At the vdW-DF2 level, orthorhombic CoCuInNi (space group Pmmm) (remark: doubtful: the cell and its end members may not have kept one structure) shows a ΔH_mix relative to Ni2CuIn (P4/mmm) and Co2CuIn (P4/mmm) of 16.87 meV per atom.